Calculated properties

| Crystal | System | Theory | Remark | Quadrupole coupling C_Q of ¹⁷O [MHz] | Field-gradient asymmetry η |
|---|---|---|---|---|---|
| low-density non-crystalline InGaZnO4 (mass density 5.24 g/cm³) | O atom (neighbours Ga at 1.89 Å (which has 4 O), In at 2.12 Å (3 O), In at 2.15 Å (5 O); 3.39 Å from the defect) at an O vacancy (charge 0; the missing O was bonded to 2 In and 2 Zn; nearest metals In at 1.5 Å, Zn at 2.3 Å, In at 2.3 Å, Zn at 3.3 Å and Ga at 3.4 Å) | r²SCAN | such values missed their lab check; a learned potential made the glass | 2.65 | 0.36 |